Sr2MnS3O9 [P-1] / PBE+U / max. atomic spin moment m_s: 4.630 μB
MnIn2TiO6 [P-6m2], under uniaxial strain of -1% in the [11-20] direction / revPBE / max. atomic spin moment m_s: 3.496 μB